When unstrained K3Sb (α, P63/mmc) is measured, the band gap is 1.1 eV. According to HSE06@PBE, hexagonal tripotassium antimonide ((0001) biaxial strain, ε = +1%) has a calculated VBM–CBM gap of 0.96 eV.
In experiments on AlAs (F-43m), the band gap is 2.2 eV (0 K). At the GW (G0W0@PBE) level, wurtzite AlAs (space group P63mc) shows a calculated VBM–CBM gap of 2.30 eV.